According to rev-vdW-DF2, a bilayer of WSSe (Se-W-S from the bottom) on WSSe (S-W-Se from the bottom) sliding from AbA BcB to AbA CaC stacking (under a vertical pressure of 4 GPa, sites lettered from the bottom, anions in capitals) (remark: not checked against measurements; sensitive to the choice of valence shells) has a FK-model line energy of a shear stacking boundary of 1.494 eV/nm, a line energy of a tensile domain wall in the Frenkel-Kontorova model of 2.351 eV/nm and a width of a tensile domain wall in the Frenkel–Kontorova model of 4.22 nm.
At the r2SCAN+rVV10 level, bilayer MoSSe along the AbA BcB → AbA CaC sliding path (bottom layer Se-Mo-S, top layer S-Mo-Se, read upward) (under a vertical pressure of 2 GPa, sites lettered from the bottom, anions in capitals) (remark: not checked against measurements) shows a FK-model line energy of a shear stacking boundary of 1.214 eV/nm, a line energy of a tensile domain wall in the Frenkel-Kontorova model of 1.966 eV/nm and a width of a tensile domain wall in the Frenkel–Kontorova model of 4.87 nm.
According to rev-vdW-DF2, a bilayer of PtSSe (S-Pt-Se from the bottom) on PtSSe (Se-Pt-S from the bottom) sliding from AcB CaB to AcB AbC stacking (sites lettered from the bottom, anions in capitals) (remark: not checked against measurements; sensitive to the choice of valence shells) has a FK-model line energy of a shear stacking boundary of 0.935 eV/nm, a line energy of a tensile domain wall in the Frenkel-Kontorova model of 1.549 eV/nm and a width of a tensile domain wall in the Frenkel–Kontorova model of 4.53 nm.